First-principles data

Formula, Symmetry, Method, net spin moment [μB/atom]
Zn2AsCl, I-42d, r2SCAN+rVV10, 0.0
Hf9N4S8, P-3m1, OFR2, 0.0
Zr₇ReB₁₆, P6/mmm, DFT (r2SCAN), 0.0
CsTa₂₆Nb₄S₄, Fmmm, DFT (r2SCAN), 0.0